Calculated properties

| Crystal | Symmetry | System | experimental value | Method | Result |
|---|---|---|---|---|---|
| AlCu | #63 | on the lattice of SnCu | unstrained AlCu (C2/m): band gap = 0 eV (metallic, no gap) | DFT-r2SCAN | calculated E$_{gap}$ 0.00 eV |
| FeRhSi$_{2}$ | #123 | - | - | DFT-r2SCAN | atomic volume 11.8 Å3/atom |
| Al$_{6}$P$_{5}$As | #21 | - | - | BEEF-vdW | effective mass of electrons 0.34 m_e |
| Sc$_{6}$In$_{3}$PN$_{2}$ | #12 | - | - | rev-vdW-DF2 | density of states N(E) averaged over approximately E$_{F}$ ± 0.4 eV 0.466 states/eV per atom |